Calculated properties

[HSE06@PBE] cubic N4Si3, biaxial ε_∥ = +1.6%, (001) plane: calculated energy band gap = 4.42 eV; vs measured: unstrained N4Si3 (c (cubic), Fd-3m): band gap 4.8 eV
[PBEsol+D3(BJ)] trigonal ordered Mg0.5Cd0.5S0.5Se0.5 (P3m1, No. 156), ε_[11-20] = +3.6%, uniaxial: harmonic mean of the directional hole effective masses = 0.462 m₀
[DFT (LDA)] trigonal ordered Sn0.25Si0.25Ge0.5 (P3m1, No. 156): density of states N(E) averaged over approximately E_F ± 0.2 eV = 0.065 states/eV per atom
[GFN1-xTB (tight binding)] rhombohedral ordered Ga0.4Al0.6As0.8Sb0.2 (R3m, No. 160), biaxial ε_∥ = +3.6%, (10-10) plane: strain energy = 18.60 meV per atom, avg. in-plane stress (+ = tension) = 3.461 GPa